First-principles data

Formula & Space group & Functional & net magnetic moment μ [μ_B/atom] \\
\hline
monoclinic Na2Zn2O3 & P21/c, #14 & HSE06 & 0.00 \\